Simulation summary

## ordered Ga₀.₅Al₀.₅As₀.₅Sb₀.₅ in No. 156
GGA-PBEsol results
Voigt–Reuss–Hill shear modulus: 33.73 GPa
Young's modulus E in the Hill approximation: 85.23 GPa
elastic modulus C11: 109.6 GPa
elastic modulus C12: 38.39 GPa
elastic modulus C13: 30.94 GPa
elastic modulus C33: 120.9 GPa